Simulation summary

r2SCAN predicts that Sn3GeRuP4 in P1 has a volume per atom of 21.0 Å3/atom.